| Crystal | Space group | System | Theory | Remark | Result |
|---|---|---|---|---|---|
| YbScSi2 | Amm2, no. 38 | -0.75% biaxial strain in the (100) plane | MACE-MPA-0 (machine-learned potential) | - | mean atomic volume 20.0 Å³ per atom |
| W8CoCuSi2 | P422, no. 89 | - | revPBE | - | calculated band-gap energy 0.00 eV |
| Ba2InNbO6 | P4/mmm | +3% biaxial strain in the (001) plane | DFT-PBEsol | doubtful: the gap is so narrow that the bands may be inverted | direction-averaged hole mass mh (harmonic mean) 0.684 m_0 |
| SiHfCN | P4/mmm, no. 123 | - | MACE-MPA-0 (machine-learned potential) | without LO-TO splitting | highest Γ-point phonon frequency 569 cm⁻¹ |